{"formula": "ordered Y2NiSi0.5Ge1.5", "sg": "Cm", "xc": "OFR2", "remark": "doubtful: it includes the strain energy of another functional's geometry", "energy of mixing from Y2NiSi2 and Y2NiGe2 in the C2/m structure [meV/atom]": 6.420}